Computed values

1. rhombohedral AlPd2Y (R-3m): PET-MAD-S 1.6 (machine-learned potential) ΔHf -0.95 eV/atom
2. cubic AgCuYCa (F-43m): TPSS ΔHf -0.14 eV/atom
3. trigonal Ga2In2AsP3 (P3m1): PET-OMAD-S (machine-learned potential) ΔHf -0.24 eV/atom
4. Mg2La2Ag3AuAl2 (C2): r2SCAN+SOC ΔHf -0.41 eV/atom